Ca2Pt3Cu (R-3m), neutral Cu-on-Ca antisite, 24-atom cell / HSE06 / D(E) averaged from about 0.4 eV below to about 0.4 eV above EF 0.345 states/eV per atom
Ca2PdAl3 (R-3m), In substituting for Al, 1 in 12 / r²SCAN / D(E) averaged from about 0.4 eV below to about 0.4 eV above EF 0.443 states/eV per atom
MoSi2C3 (P63mc) / HSE06 / D(E) averaged from about 0.4 eV below to about 0.4 eV above EF 0.206 states/eV per atom
Y5Cd (P4/mmm) / LDA / D(E) averaged from about 0.4 eV below to about 0.4 eV above EF 1.302 states/eV per atom
Hf2CuGa (Fm-3m), Co_Cu, dopant: Co, 12.5% / PBEsol / D(E) averaged from about 0.4 eV below to about 0.4 eV above EF 0.519 states/eV per atom / DOS spin polarization near EF -1.86 % / net spin magnetization integrated over the cell 2.204 μB / maximum local spin moment 1.509 μB
NiAgCu2Al6 (P3m1), Au substituting for Ni, 1 in 4 / PBEsol / D(E) averaged from about 0.4 eV below to about 0.4 eV above EF 0.281 states/eV per atom
La3YSb4 (Cmmm) / rev-vdW-DF2 / D(E) averaged from about 0.4 eV below to about 0.4 eV above EF 0.183 states/eV per atom
La8Bi4SbTe3 (R-3m), neutral Bi vacancy (site 2 of 2), 32-atom cell / r²SCAN / D(E) averaged from about 0.4 eV below to about 0.4 eV above EF 0.518 states/eV per atom
Mo3Si4 (I4/mmm), neutral Mo vacancy (10-fold site), 35-atom cell / PBEsol / D(E) averaged from about 0.4 eV below to about 0.4 eV above EF 0.306 states/eV per atom
Pd8AuZn2 (Immm), Cd_Zn, substitution level 1/6 / r²SCAN / D(E) averaged from about 0.4 eV below to about 0.4 eV above EF 0.893 states/eV per atom
Mg14YSn (P-6m2), neutral Y-on-Mg antisite (next to 10 Mg and 2 Y), 32-atom cell / r²SCAN / D(E) averaged from about 0.4 eV below to about 0.4 eV above EF 0.517 states/eV per atom
Ti3Pd5 (P4/mmm), In_Ti (next to 9 Pd and 5 Ti), dopant: In, 8.33% / r²SCAN / D(E) averaged from about 0.4 eV below to about 0.4 eV above EF 0.615 states/eV per atom
Ti6CoSb2 (P-62m), Sb_Ti^× (14-fold site), 27-atom supercell / PBEsol / D(E) averaged from about 0.4 eV below to about 0.4 eV above EF 0.892 states/eV per atom
KTiS2 (R3m) / r²SCAN / D(E) averaged from about 0.4 eV below to about 0.4 eV above EF 0.640 states/eV per atom
NbW3S3Se5 (Pm) / vdW-DF2 / D(E) averaged from about 0.4 eV below to about 0.4 eV above EF 0.266 states/eV per atom
D03-ordered triiron aluminide / LDA / D(E) averaged from about 0.4 eV below to about 0.4 eV above EF 1.074 states/eV per atom / DOS spin polarization near EF -17.59 % / maximum local spin moment 2.323 μB [measured: ordered moment 1.46 μB (D03, for Fe, 298 K, A site, neutron diffraction)]
W2TiMoSi4 (Pmm2) / PBEsol / D(E) averaged from about 0.4 eV below to about 0.4 eV above EF 0.530 states/eV per atom
delta-chromium metal, Al_Cr (12-fold site), substitution level 1/32 / HSE06 / D(E) averaged from about 0.4 eV below to about 0.4 eV above EF 0.506 states/eV per atom
MgY3N (Pm-3m), V_Mg^×, 40-atom supercell / r2SCAN-L / D(E) averaged from about 0.4 eV below to about 0.4 eV above EF 0.821 states/eV per atom
Ti7CuAl6 (P2/m), Mo_Ti (site 2 of 4), substitution level 1/14 / r2SCAN+SOC / D(E) averaged from about 0.4 eV below to about 0.4 eV above EF 0.815 states/eV per atom
Nb2Ru2CN (Imma) / HSE06 / D(E) averaged from about 0.4 eV below to about 0.4 eV above EF 0.385 states/eV per atom / polycrystalline shear modulus in the Voigt-Reuss-Hill approximation 191.2 GPa / Hill Young's modulus EH 476.5 GPa / highest Γ-point phonon frequency of the simulation cell 721.9 cm⁻¹ / VRH Poisson's ratio 0.246 / longitudinal wave velocity of the polycrystalline aggregate 7.676 km/s
Sc3InS (Pm-3m), V_Sc^×, 40-atom supercell / PBEsol / D(E) averaged from about 0.4 eV below to about 0.4 eV above EF 0.577 states/eV per atom
Y3Pt2Zn9 (C2/m), neutral Zn vacancy (8-fold site), 28-atom cell / r2SCAN+SOC / D(E) averaged from about 0.4 eV below to about 0.4 eV above EF 0.463 states/eV per atom
Y4Ir4Ga (C2/m), neutral Ga-on-Ir antisite (10-fold site), 27-atom cell / optB88-vdW / D(E) averaged from about 0.4 eV below to about 0.4 eV above EF 0.625 states/eV per atom